periodic (111) heterostructure of alternating B1-phase SrO and BaO layers, periodic 1/1 stack of cation planes, vanishing stress tensor, sp. gr. R$\bar{3}$m / GGA-PBEsol (remark: not checked against measurements) / lowest zone-center optical phonon (16-atom cell, no LO-TO splitting) 69 cm-1 / highest zone-center optical phonon (16-atom cell, no LO-TO splitting) 402 cm-1
amorphous InGaZnO4, reaction Zn-O + H2O → Zn-OH + H-O of one molecule with one Zn-O bond, at one 1.89 Å bond picked as typical, with the attacked Zn bonded to 4 O, and the leaving O to 2 Ga and 1 Zn at angles of 114° and 128° to the bond, with the molecule beside it, before it reacts / r2SCAN+rVV10 (remark: a learned potential made the glass; other bonds change too) / Bader charge of the attacked Zn 1.29 e / Bader charge of the leaving O -1.30 e / Bader charge of the molecule's O -1.36 e / Bader charge of the transferred H 0.66 e